Calculated properties

theta-Al2O3, complex of a hydrogen interstitial defect and a vacancy on the aluminum sublattice (H(i)–V(Al))
functional: HSE06 hybrid DFT
total magnetisation (charge state 0): 2 Bohr magnetons
total magnetisation (charge state -1): 1 Bohr magnetons
total magnetisation (charge state -2): 0 Bohr magnetons

(1 0 1) Cr2BaAs2 surface (I4/mmm, #139), outermost layer half a plane of Ba, subsurface Cr
functional: r2SCAN meta-GGA
surface energy γ: 0.97 J m⁻²

(10-11) LuKS2 surface (R-3m, #166), outermost layer half a plane of K, subsurface S, from the bulk band edges
functional: HSE06 hybrid DFT
ionization potential (IP): 4.95 eV

(11-21) GaCoTh surface (P-62m, #189), outermost layer Ga, subsurface Co
functional: r2SCAN meta-GGA
workfunction: 3.78 eV

CuK2As (Cmcm, #63), vacancy-mediated copper self-diffusion, ion charge: 1, path: the easiest
functional: HSE06 on a learned potential's paths
migration energy: 1.13 eV

(3 0 1) Al8Ge surface (I4/mmm, #139), outermost layer Al8Ge, subsurface Al8Ge
functional: r2SCAN meta-GGA
outward relaxation of surface Al atoms relative to the slab center: 0.06 Å
outward relaxation of surface Ge atoms relative to the slab center: 0.12 Å

(0001) Mg5CaAs4 surface (P-3m1, #164), outermost layer half a plane of Mg, subsurface As, from the bulk band edges
functional: HSE06 hybrid DFT
CBM depth below vacuum: 2.33 eV

NbTaLi2O6 (R3, #146), thulium-on-lithium substitution (TmLi), crystallographic site 3a located at 0, 0, 0
functional: HSE06 hybrid DFT
remark: further charges may be stable
no-phonon line energy for hole trapping by the defect in charge state +1: 4.41 eV
Franck–Condon shift for hole capture at charge +1: 0.92 eV
mean phonon energy ħω for hole capture at q = +1: 93 meV
lower-bound estimate of the Huang–Rhys parameter S for hole trapping in charge state +1: 9.8
classical barrier height E_b for nonradiative h⁺ capture at q = +1: 3.33 eV
emission maximum assuming radiative hole capture by a center of charge +1: 3.49 eV

Ba2(BO3)Br (P-3m1), B vacancy
functional: r2SCAN with HSE06 band edges
(1+/2+) level relative to the valence band maximum: 0.61 eV
(1+/2+) level's depth below the conduction band minimum: 4.27 eV
(0/1+) level relative to the valence band maximum: 2.21 eV
(0/1+) level's depth below the conduction band minimum: 2.68 eV
(1-/0) level relative to the valence band maximum: 2.23 eV
(1-/0) level's depth below the conduction band minimum: 2.66 eV

(11-21) MnTaGe surface (P-62m, #189), outermost layer MnGe, subsurface Ta
functional: r2SCAN meta-GGA
workfunction: 4.48 eV

SrSi7N10 (Pc, #7), carbon-on-nitrogen substitution (CN), Wyckoff position 2a at (0.63, 0.13, 0.3), chemical potentials most favourable to the defect
functional: r2SCAN with HSE06 band edges
defect formation energy ΔH_D,q (q = +3, E_F = E_V): -0.45 eV
defect formation energy ΔH_D,q (q = +2, E_F = E_V): 0.33 eV
defect formation energy ΔH_D,q (q = +1, E_F = E_V): 1.29 eV
defect formation energy ΔH_D,q (q = 0, E_F = E_V): 2.28 eV
defect formation energy ΔH_D,q (q = -1, E_F = E_V): 4.06 eV

clinopyroxene ZnSiO3 (C2/c, #15), chlorine-on-oxygen substitution (ClO), 8f (0.12, 0.26, 0.13)
functional: r2SCAN with HSE06 band edges
emission FWHM at room temperature for hole capture in charge state 0: 0.72 eV

TiGeO4 (P2_1/c, #14), aluminum-on-titanium substitution (AlTi)
functional: r2SCAN with HSE06 band edges
remark: further charges may be stable
number of unpaired electrons (q = 0): 1
number of unpaired electrons (q = -1): 0.00

MgCd2Te3 (Cc), (101) surface, ending in MgCd2Te3 over MgCd2Te3, from the bulk band edges
functional: r2SCAN+rVV10
CBM depth below vacuum: 3.97 eV

Mn2CoAl (F-43m), (100) surface, ending in MnAl over MnCo and, on the other side, ending in MnCo over MnAl
functional: r2SCAN meta-GGA
average surface energy of the two slab faces: 2.22 J m⁻²
average isotropic surface stress (positive = tensile): 2.6 N/m

(1 1 2) Nb5Si3 surface (I4/mcm, #140), outermost layer 2 Nb, subsurface Nb and, on the other side, outermost layer Nb, subsurface 2 Nb
functional: r2SCAN meta-GGA
average surface energy of the two slab faces: 2.63 J m⁻²
average isotropic surface stress (positive = tensile): 1.5 N/m